rev-vdW-DF2 predicts that an adlayer of iPr-amd on Co/Si-terminated CoSi(100) (1.56 nm² cell, iPr-amd: N,N'-diisopropylacetamidinate) has a work function at a coverage of 0.6 per nm² of 3.95 eV, a mean net charge per adsorbate from Bader analysis, coverage 0.6 per nm² of -0.67 e, a work function at a coverage of 1.3 per nm² of 3.44 eV, a mean net charge per adsorbate from Bader analysis, coverage 1.3 per nm² of -0.70 e, a work function at a coverage of 1.9 per nm² of 3.09 eV and a mean net charge per adsorbate from Bader analysis, coverage 1.9 per nm² of -0.73 e.
r²SCAN+rVV10 gives a coherent epitaxial Os film on Ni(100) (2 monolayers) a work function of 5.50 eV, a nearest-neighbor distance from the first layer to substrate Ni of 2.58 Å, a net atomic charge from Bader analysis, per first-layer atom of 0.02 e, a size of the outermost atomic layer's Hirshfeld spin moment, per atom of 0.05 μB and a d-band centre of the outermost atomic layer, referenced to the Fermi energy of -2.16 eV.
PBEsol on rescaled r²SCAN geometries predicts that a freestanding nanowire (growth direction [111], diameter 0.42 nm) of cubic trimolybdenum silicide (Pm-3n, no. 223) (8 atoms per repeat, as Mo6Si2) (remark: this method missed its lab check on elements' work functions; partly reconstructed from the ideal cut; counted from a Fermi level inside its gap) has a work function of 4.07 eV.
rev-vdW-DF2 gives NH2-covered Si-terminated NbSi2(10-12) (1.53 nm² cell) (remark: the surface itself rearranges; at best metastable in rev-vdW-DF2; may be far too high, as forms that rebuild the surface were set aside) a work function at a coverage of 14.3 per nm² of 2.44 eV and a mean net charge per adsorbate from Bader analysis, coverage 14.3 per nm² of -0.76 e.
r²SCAN+rVV10 predicts that Pd(111) slab, initially bare, with H surface coverage of 11.4 atoms per square nanometre (0.79 nm² cell) (remark: r2SCAN+rVV10's magnetism here may be an artefact; this method missed its lab check on level shifts) has a work function of 5.47 eV and a ΔΦ relative to the unmodified surface of 0.21 eV.
r²SCAN+rVV10 predicts that a full inhibitor layer of (dimethylamino)trimethylsilane (bound by SiMe3(NMe2) → SiC5H14N* + ½ H2) on bare molybdenum(110) (1.54 nm² cell, 2.0 molecules per nm²) has a work function of 2.84 eV.
r²SCAN+rVV10 gives pseudomorphic Zn on Ir(111) (3 monolayers) a work function of 4.41 eV, a nearest-neighbor distance from the first layer to substrate Ir of 2.64 Å, a net atomic charge from Bader analysis, per first-layer atom of 0.23 e and a size of the outermost atomic layer's Hirshfeld spin moment, per atom of 0.00 μB.
RPBE on rescaled r²SCAN geometries predicts that a free-standing 0.76 nm diameter [110] nanowire of Al (Fm-3m) (8 atoms per repeat) (remark: this method missed its lab check on elements' work functions) has a work function of 4.19 eV.
RPBE//r²SCAN+rVV10 gives Cu(100) slab, initially bare, with H surface coverage of 7.9 atoms per square nanometre (1.01 nm² cell) (remark: a rebuilt layer, which a real surface needn't reach; r2SCAN+rVV10 missed its lab check on level shifts) a work function of 4.48 eV and a ΔΦ relative to the unmodified surface of 0.14 eV.
PBEsol on rescaled r²SCAN geometries predicts that a free-standing (111) nanofilm (thickness 0.43 nm) of cubic IrAl (Pm-3m, no. 221) (5 atomic layers, both faces Al-terminated) (remark: this method missed its lab check on elements' work functions) has a work function of 4.65 eV.
r²SCAN+rVV10 gives one Cr atom on free-standing graphene with a divacancy whose 4 rim atoms are replaced by N and O in turn (where it lands, in a periodic sheet of 70 atoms) a vacuum level on the atom's side minus Fermi level of 3.64 eV.
rev-vdW-DF2 predicts that an adlayer of Cp on Si-terminated TaSi2(10-12) (2.04 nm² cell) has a work function at a coverage of 2.0 per nm² of 4.11 eV, a mean net charge per adsorbate from Bader analysis, coverage 2.0 per nm² of -0.64 e, a work function at a coverage of 2.9 per nm² of 4.04 eV, a mean net charge per adsorbate from Bader analysis, coverage 2.9 per nm² of -0.73 e, a work function at a coverage of 3.4 per nm² of 4.12 eV and a mean net charge per adsorbate from Bader analysis, coverage 3.4 per nm² of -0.63 e.